DFT results

* an adlayer of AlCl on Al-terminated D023-ZrAl3(110), 1.47 nm² cell: RPBE//rev-vdW-DF2 (remark: not checked against measurements) mean adsorption energy (per adsorbate, negative for favorable adsorption) at a surface density of 9.5 nm⁻² -1.36 eV
* interstitial In in amorphous CaMgSi2O6, charge +1, mean over cells: r2SCAN meta-GGA (remark: a learned potential made the glass) Bader charge on the indium (In) atom before migration 0.81 e, total magnetization at the starting point of the migration path 0.0 μ_B, NN distance of In (initial state, IS, of the migration path) 2.34 Å, host strain energy at the start of the migration path 0.97 eV
* the reaction BHF2* → BF2* + H* on Rh(111): harmonic transition-state theory on RPBE//rev-vdW-DF2 (remark: no saddle, as the path falls straight to the products; a reactant or product has no intact minimum) log10 of the reverse rate coefficient in s⁻¹ per surface site at 300 °C, for unit coverages of the reacting species 8.2
* pristine anatase TiO2(101), C atom (in C3H7O; bonded to H, O and 2 C) of the adsorbed product of the step Ti(OiPr)4 → Ti(OiPr)3* + OiPr*, coverage 0.86 per nm²: r²SCAN on r²SCAN+rVV10 geometries (remark: the product may have lower forms) Bader charge on C in the ground state 0.54 e, final-state partial charge on C from Bader analysis, including the charge of the core hole -0.56 e, adsorbate Bader electron gain in the core-hole state (overstates charge transfer) 0.23
* α-gallium nitride, Li on the Ga site complexed with Mn on the Ga site (Li_Ga–Mn_Ga), charge 0, spin 1, about Cs symmetry, nucleus: Mn with 4 N at 1.71 to 1.84 Å, part of the defect and with the most spin: HSE06 hybrid DFT (remark: transition-metal guests' couplings missed their lab check; the orbital term is left out, and may be large) lowest-magnitude ⁵⁵Mn principal HFCC A_ii -27.8 MHz, manganese-55 hyperfine tensor eigenvalue with the second-largest absolute value -75.1 MHz, A(⁵⁵Mn) principal value of largest magnitude -129 MHz, core-polarization contribution to the ⁵⁵Mn isotropic hyperfine constant -269 MHz
* amorphous In-Ga-Zn oxide (In:Ga:Zn = 5:1:3), O atom (of a hydroxyl; neighbours Zn at 2.06 Å (which has 4 O), Zn at 2.09 Å (4 O), In at 2.27 Å (4 O); H at 0.987 Å; 0.99 Å from the defect) at an O vacancy holding two H (charge +2; as one H on metal and a hydroxyl; the missing O was bonded to 2 In, 1 Ga and 1 Zn; nearest metals In at 2.2 Å, Zn at 2.2 Å, In at 2.3 Å, Ga at 2.3 Å and In at 3.4 Å): r2SCAN meta-GGA (remark: not checked against measurements; a learned potential made the glass; without the cell's charged background, about 0.2 eV higher per unit of positive charge; with the core hole its sign may differ) initial-state contribution to the O 1s binding energy shift from the average over O atoms in the defect-free film 1.02 eV, defect-induced initial-state shift in the O 1s binding energy of the same atom 1.35 eV
* beta-gallium oxide, Ta on the Ga site (Ta_Ga), on the Ga site with 6 O neighbours at a mean 2.00 Å, net spin 0 μB at charge +2 and 1 μB at charge +1: DD-r²SCAN ε(+2/+1) − E_v 4.46 eV, E_c − ε(+2/+1) 1.08 eV
* boundary diffusion of Mo in hcp Ru along the (11-22)[1-100] symmetric tilt boundary: DFT (PBEsol) (remark: the same calculation in r2SCAN missed its lab check) [1-100] diffusion activation energy, migration plus any defect formation 4.57 eV, [11-2-3] diffusion activation energy, migration plus any defect formation 3.81 eV, change in diffusion activation energy from bulk to boundary (direction of lowest activation energy) -1.74 eV, minimum Q_gb plus segregation energy, relative to lattice diffusion -1.91 eV
* non-crystalline In–Ga–Zn oxide with [In]:[Ga]:[Zn] = 2:1:3, O atom (bonded to 1 In, 1 Ga and 1 Zn at 1.82 to 2.13 Å), defect-free, quenched sample 5: r²SCAN with semicore states (remark: such values missed their lab check; a learned potential made the glass) C_Q (e²qQ/h) of ¹⁷O 4.32 MHz
* Si in Fd-3m, N on Si's site at the 90° Shockley partial, Burgers vector 1/6⟨112⟩, line along ⟨110⟩, glide plane (111), core structure: glide set, with the single-period reconstruction, one defect per 15.4 Å of line: dielectric-dependent r²SCAN hybrid on r²SCAN geometries (remark: the same calculation in r2SCAN missed its lab check; the clean core has a lower form, which was corrected for) binding energy to the dislocation in charge state 0 (positive = attractive) 1.34 eV
* a-InGaO (In:Ga = 1:1), In atom (with a share of the trapped electrons; neighbours O at 2.09, 2.13, 2.16 and 2.33 Å; nearest metal In at 3.02 Å; 4.16 Å from the defect) at interstitial H (charge -1; as a hydroxyl; nearest metals Ga at 2.3 Å, In at 2.6 Å, In at 2.7 Å, Ga at 2.7 Å and Ga at 2.7 Å): r2SCAN meta-GGA (remark: not checked against measurements; a learned potential made the glass; metals trap two of the electrons, and in HSE06 such forms are almost never as stable as charge +1; includes a lasting rearrangement of the glass; without the cell's charged background, about 0.2 eV higher per unit of positive charge; with the core hole its sign may differ) initial-state contribution to the In 1s binding energy shift from the average over In atoms in the defect-free film 0.08 eV, defect-induced initial-state shift in the In 1s binding energy of the same atom 0.42 eV
* an O vacancy holding one H in amorphous In-Hf-Zn oxide (In:Hf:Zn = 3:1:2), mean over sites: DD-PBE0 (remark: a learned potential made the glass; not checked against measurements; some of its traps are shallow in r2SCAN, and may ionise in a larger cell; at some sites another trap is over 1 eV lower) E_c − ε(+1/-1) -0.11 eV, E_c − E(+1/-1), both charge states taken after any downhill hop -0.24 eV
* the reaction O3* → O2* + O* on Ir(111) precovered with 5.8 O per nm², 1.03 nm² cell: r²SCAN+rVV10//rev-vdW-DF2 (remark: the same calculation in rev-vdW-DF2 missed its lab check on clean surfaces' barriers; any barrier to entering the layer is left out; no saddle was found on the path) apparent activation energy along the proposed path, relative to the reactant in the gas phase -2.87 eV
* ordered In0.5Al0.5P in P-4m2, Sn on the Al site (Sn_Al): r2SCAN meta-GGA (remark: this charge state isn't settled) nearest-neighbour distance d_NN of Sn (neighbour: P), charge 0 2.59 Å, displacement of Sn from the lattice site in charge state 0 0.15 Å
* adsorbed Mo(PF3)6 on Mo(110) with preadsorbed I at 3.4 atoms/nm², 1.75 nm² cell: RPBE//rev-vdW-DF2 (remark: the same calculation in rev-vdW-DF2 missed its lab check on clean surfaces; a ligand is bound by another atom than usual) binding energy to the surface (negative if bound) 0.72 eV
* molybdenum mononitride in Pnma, vacancy-mediated migration of Li, on Mo's site, paired with a vacancy of Mo, axes b < c < a: PBEsol on r²SCAN geometries (remark: the same calculation in r2SCAN missed its lab check; the perfect host can distort, which makes this less sure; a structure wasn't relaxed in its final electronic state) activation energy of diffusion at a fixed vacancy concentration 2.87 eV